Calculated properties

With PBEsol, we obtain for neutral Li in an interstitial position in 2H-copper indium oxide [P63/mmc] (32-atom cell) a computed gap between the highest occupied and lowest unoccupied levels of 0.000 eV.
With HSE06, we obtain for Sn7Si [P-43m] (remark: doubtful: the step to a band edge, which was taken from another method's bands, may not hold here) a computed gap between the highest occupied and lowest unoccupied levels of 0.000 eV.